In the lab, ZnTe (F-43m) shows a band gap of 2.26 eV (bulk). HSE06@PBE gives ZnTe (P6_422) a theoretical band gap of 1.28 eV.